Computed values

Hf2Ga3 (P-1); PET-MAD-S 1.6 (machine-learned potential); formation energy: -0.33 eV/atom